Calculated properties

Within r2SCAN, Sc2AlGe2 in P4/mbm is found to have a lightness in the CIE L*a*b* color space of 78, a CIELAB red-green coordinate a* of -1, a b* of -1 and a CIELAB chroma of 1.
Within r2SCAN+U+rVV10 shifted to the HSE06 gap, hohmannite (Fe2O(SO4)2·8H2O) is found to have a static index of refraction (electronic only) of 1.63, an electronic dielectric constant of 2.65, a refractive index at a wavelength of 589 nm of 1.66, a double refraction at long wavelengths of 0.060, a birefringence at 589 nm of 0.073 and an Abbe value of 28. Measurements on it find a refractive index of 1.643 (hohmannite, at 589 nm, triclinic).